DFT results

With r2SCAN+SOC, we obtain for Cl substituting for Se (next to 4 Zn) in CdZn3Se2Te2 (Pmm2) (1 in 8) (remark: doubtful: it includes the strain energy of another functional's geometry) a substitution energy of 1.24 eV. With r2SCAN, we obtain for Fe_In in antiperovskite Ti₃InN (on 1 of 8 sublattice sites) (remark: doubtful: the moment doesn't fit the electron count, so bands are partly filled on this k-mesh) a net spin moment of the cell of 4.842 μB and a largest spin moment on one atom of 2.780 μB. Calculations on YCuPb (P6₃mc, No. 186) with r2SCAN yield a formation energy of -0.53 eV per atom. With r2SCAN, we obtain for MoRuIrO₆ (P3m1, No. 156) a density of states within about 0.2 eV of the Fermi level of 0.252 states/eV per atom, a spin polarisation near the Fermi level of 8.94 % and a largest spin moment on one atom of 1.369 μB. With r2SCAN, we obtain for Cd4HgTeSSe3 (Pm) a calculated band gap of 0.42 eV. With HSE06, we obtain for KMgSbCl₆ (P312, No. 149) (remark: doubtful) a hole mass (harmonic mean over directions) of 8.897 m_e. With PBEsol+DMFT, we obtain for a neutral B-on-Ni antisite (12-fold site) in Fe3Ni20B6 (Fm-3m) (29-atom cell) a largest lasting moment of a d shell in the paramagnet of 2.778 μB and a largest instantaneous moment of a d shell of 2.929 μB. Calculations on Mg₂CdZn₅O₈ (Pm, No. 6) with HSE06 (remark: doubtful: it includes the strain energy of another functional's geometry) yield an energy of mixing from Mg3Zn5O8 and Cd3Zn5O8 in the Pm structure of 2.260 meV/atom.